Simulation summary

When Cd$_3$Ag$_2$ in P-3m1, No. 164 is calculated with r2SCAN+rVV10, the net spin moment is 0.00 μ_B/atom.

We ran r²SCAN on Ru$_5$Nb$_2$TiGe$_2$ in R-3m, No. 166 and found that its net spin moment is 0.07 μ_B/atom.

When MgMnAu5Zn3 in R3m is calculated with r²SCAN, the maximum local magnetic moment is 4.18 μB, the saturation magnetisation μ_0M_s is 0.32 T, the absolute spin polarisation at the Fermi level is 12 % and the lowest energy among non-FM spin configurations, referenced to FM is 23 meV per magnetic atom.

When the anion-first junction between Al$_3$InP$_4$ and underlying GaP held at +1.4% strain is calculated with PBEsol, the absolute value of the barrier strain is 1.04 %.

When CdCs$_2$S$_2$ in I4/mmm, No. 139 is calculated with GW (G₀W₀@r2SCAN), the calculated band gap is 3.94 eV.

We ran r²SCAN on NiPtSi in Pnma and found that its mass per unit volume is 12.39 g/cc, its cohesion energy is 5.63 eV/atom and its N(E$_F$) is 0.156 per eV per atom.

When a surface with H$_2$N–Si(O)–O–Si–OH dimers under +1% strain is calculated with r2SCAN ΔSCF with a full core hole, the shift of the nitrogen 1s core level is 0.41 eV and the shift in 2p binding energy of the Si atom on the left is 1.98 eV.

We ran our DFT code (PBEsol) on ZrO2: monoclinic ZrO2 with 1 Cl, 1 Nb and 1 O added, and 1 Zr removed, structure 74db52 and found that its E − E$_{start}$ is 0.49 eV.

When LaMo2As2 in Immm is calculated with r²SCAN, the formation energy is -0.64 eV/atom.

We ran VASP (PBEsol) on WS$_2$:Nb ([Nb] = 10^20.65 cm⁻³, growth temperature 1100 °C, anion share 0.6) and found that its log10 of the p-type carrier density in 1/cm³ is 20.65, its acceptor ionization energy E$_A$ is 0.110 eV, its common logarithm of the solubility per cubic centimeter is 20.82 and its μ − μ$_{sat}$ is -0.132 eV.

We ran r²SCAN on Ti$_5$Li$_4$O$_{12}$ in C2/c, No. 15 and found that its self-trapping energy of the electron polaron is 0.35 eV, its self-trapped electron level depth is 1.22 eV and its depth of the small electron polaron state localised on titanium is 1.22 eV.

We ran r²SCAN on a H interstitial in Cu$_2$GdSi$_2$ in I4/mmm, No. 139 and found that its binding energy for single-H insertion is -0.68 eV, its V(host + one H atom) − V(host) is 2.4 Å3 and its H-induced change in net cell magnetic moment (one atom added) is 0.00 μB.

When Ni$_2$LaGe$_2$ in I4/mmm, No. 139 is calculated with r²SCAN, the mass per unit volume is 7.70 g/cc, the energy relative to competing phases is -26 meV per atom, the cohesion energy is 4.90 eV/atom and the N(E$_F$) is 0.79 per eV per atom.

When CdLaKTe$_3$ in R3m, No. 160 is calculated with HSE06, the calculated direct band gap is 2.11 eV.

We ran r2SCAN+rVV10 on the HgLu$_2$S$_4$(001) surface in P-1, No. 2 and found that its E$_{vac}$ − E$_{VBM}$ is 6.41 eV.

We ran DD-r2SCANH with spin-orbit coupling on PbBrF in P4/nmm and found that its calculated band gap is 3.84 eV.

When Hf$_2$PON in P3m1, No. 156 is calculated with r²SCAN, the formation energy is -2.21 eV/atom.

When CdBa$_2$Cl$_2$F$_4$ in I4/mmm, No. 139 is calculated with r2SCAN+rVV10, the mass per unit volume is 5.10 g/cc, the energy relative to competing phases is 65 meV per atom and the cohesion energy is 4.58 eV/atom.

When Cd$_2$HfB in P-3m1, No. 164 is calculated with r²SCAN, the mean atomic volume is 17.1 Å³ per atom.

We ran PBE bands corrected to HSE06 with PBE electron-phonon scattering, in energy-diffusion and device equations on a wurtzite (2H) SiC layer 20 µm thick with a dopant density of 2 × 10^15 cm^-3 and found that its breakdown voltage (BV) is 2170 V.

When the Ti$_2$Sr$_2$As$_2$H$_3$(105) surface in I4/mmm, No. 139 is calculated with r2SCAN+rVV10, the surface formation energy is 1.29 J/m^2.

When Os3B4 in P63/mmc is calculated with r²SCAN, the mean atomic volume is 9.8 Å³ per atom.

When the platinum monoboride(11-21) surface in P-6m2, No. 187 (alternative slab cut) is calculated with r2SCAN+rVV10 (remark: perhaps lowered by a distortion), the surface formation energy is 0.63 J/m^2.

We ran r²SCAN on LaKO$_2$ in R-3m, No. 166 and found that its mass per unit volume is 4.70 g/cc, its energy relative to competing phases is -112 meV per atom and its cohesion energy is 5.48 eV/atom. Measurements on LaKO2 (R-3m) find a density of 4.72 g/cm³ (α-NaFeO2 type, X-ray density).

When zinc-doped GaAs with a dopant concentration of 10^17 cm⁻³, annealed at 600 °C after growth at 1000 °C, an anion share of 0.37 and a hydrogen partial pressure of 10^−4 bar is calculated with HSE (33% exact exchange) defect energies in mass action, the log10 of the p-type carrier density in 1/cm³ is 16.98, the common logarithm of the solubility per cubic centimeter is 20.17 and the μ − μ$_{sat}$ is -1.52 eV.

We ran r²SCAN on half-Heusler BiNiY and found that its formation energy E$_f$ of the most favorable swap defect between two different elements is 6.02 eV.

We ran r²SCAN on GaN: GaN with 1 Mg and 1 Zn added, and 2 Ga and 1 N removed, structure d879f7 and found that its E − E$_{start}$ is -1.09 eV.

We ran r²SCAN on Th2VN3 in Immm and found that its net spin moment is 0.00 μ_B/atom.

We ran r2SCAN+rVV10 on CaKP in P4/nmm, No. 129 and found that its mass per unit volume is 1.98 g/cc and its cohesion energy is 3.20 eV/atom.

When the α-iron disilicide(101) surface is calculated with RPBE, the activation barrier E$_a$ for dissociating gaseous H$_2$ on the surface, calculated with the RPBE functional is 0.33 eV, the RPBE energy of the H$_2$ dissociation transition state relative to the gas-phase molecule and clean surface is 0.33 eV and the RPBE dissociative adsorption energy of H$_2$ (adjacent fragments) is 0.33 eV.

When Sn$_4$Cu$_4$Y$_3$ in Immm, No. 71 is calculated with r²SCAN, the formation energy is -0.57 eV/atom.

When Mg–As in Ga32In4N36 is calculated with HSE06 multiphonon capture (equal parabolas, linear coupling) plus radiative capture, the log10(h⁺ capture coeff.) is -10.6 cm³/s.